DFT results

[PET-OMat-S (machine-learned potential)] GaRuV [P63/mmc]: shear modulus (Hill average) = 32.87 GPa, Young's modulus (Hill average) = 93.45 GPa, elastic constant C11 = 309.8 GPa, elastic constant C12 = 200.8 GPa, elastic constant C13 = 82.99 GPa, elastic constant C33 = 429.4 GPa
[DFT-LDA] ordered Si0.5Ge0.5 [P3m1]: shear modulus (Hill average) = 61.94 GPa, Young's modulus (Hill average) = 149.8 GPa, elastic constant C11 = 177.1 GPa, elastic constant C12 = 48.17 GPa, elastic constant C13 = 32.27 GPa
[MACE-MPA-0 (machine-learned potential)] Ca2O6TaZr [R3]: shear modulus (Hill average) = 52.75 GPa, Young's modulus (Hill average) = 140.1 GPa, elastic constant C11 = 238.9 GPa, elastic constant C12 = 126.2 GPa, elastic constant C13 = 105.6 GPa, elastic constant C33 = 138.3 GPa
[PET-OMat-S (machine-learned potential)] YNi4Cd [F-43m]: shear modulus (Hill average) = 62.50 GPa, Young's modulus (Hill average) = 161.7 GPa, elastic constant C11 = 197.1 GPa, elastic constant C12 = 97.67 GPa, elastic constant C44 = 72.82 GPa, Poisson's ratio (Hill average) = 0.294